With DFT-r2SCAN, we obtain for Y2Cs2S3Te (space group P3m1) a lowest zone-centre optic mode frequency (negative when imaginary) of 38.53 1/cm, an orientationally averaged electronic relative permittivity εr,∞ of 5.062, a mean long-wavelength refractive index of 2.250 and a birefringence n∥ − n⊥ relative to the optic axis of -0.201. With DFT-PBEsol, we obtain for V3C2 (space group R-3c) a lowest zone-centre optic mode frequency (negative when imaginary) of 175.5 1/cm, a phonon-limited basal-plane resistivity at room temperature of 72.98 μΩ·cm, a phonon-induced electrical resistivity in the c direction at room temperature of 25.43 μΩ·cm, an electron-phonon coupling parameter of 0.636 and a 300 K electron mean free path of 2.490 nm. Calculations on Al2InBN4 (space group P-42m) (at 7.5 GPa) with DFT-r2SCAN yield a lowest zone-centre optic mode frequency (negative when imaginary) of 216.7 1/cm, an average κL at room temperature of 58.03 W/mK, a 300 K lattice thermal conductivity (LTC) transverse to the c axis of 61.27 W/mK, a lattice contribution to the c-axis thermal conductivity at room temperature of 51.54 W/mK and a directionally averaged lattice thermal conductivity at room temperature without isotope scattering of 58.62 W/mK. With DFT-r2SCAN, we obtain for Rh2O3(II)-type gallium oxide (-0.5% biaxial strain in the (010) plane) a lowest zone-centre optic mode frequency (negative when imaginary) of 139.5 1/cm. With DFT-r2SCAN, we obtain for AlInSc2N4 (space group Pm) (+2% uniaxial strain along [010]) a lowest zone-centre optic mode frequency (negative when imaginary) of 122.4 1/cm, an orientationally averaged electronic relative permittivity εr,∞ of 5.922 and a mean long-wavelength refractive index of 2.434. Calculations on H4PbNCl3 (space group R3) with DFT-PBEsol yield a lowest zone-centre optic mode frequency (negative when imaginary) of 60.86 1/cm, an orientationally averaged electronic relative permittivity εr,∞ of 3.641, a mean long-wavelength refractive index of 1.908 and a birefringence n∥ − n⊥ relative to the optic axis of 0.100. With SevenNet-l3i5 (machine-learned potential), we obtain for CuZnSi (space group F-43m) a lowest zone-centre optic mode frequency (negative when imaginary) of 122.2 1/cm. With HISS, we obtain for Al3BN2P2 (space group P-4m2) (+2.4% biaxial strain in the (001) plane) a lowest zone-centre optic mode frequency (negative when imaginary) of 198.9 1/cm. Calculations on Hg4SSe2Te (space group Pmm2) with DFT-PBEsol yield a lowest zone-centre optic mode frequency (negative when imaginary) of 14.70 1/cm. Calculations on TiS (space group P-6m2) (+1.5% shear strain between [1-100] and [0001]) with DFT-HSE06 yield a lowest zone-centre optic mode frequency (negative when imaginary) of 336.5 1/cm. With DFT-PBEsol, we obtain for MgCa2NSb (space group P4/mmm) a lowest zone-centre optic mode frequency (negative when imaginary) of 85.31 1/cm. Calculations on Zn5Cu (space group R32) with DFT-PBEsol yield a lowest zone-centre optic mode frequency (negative when imaginary) of 100.9 1/cm.